DFT results

DFT-r2SCAN gives Ta₃Ge₄Si₂ (C2) an atomic volume of 15.5 Å^3/atom.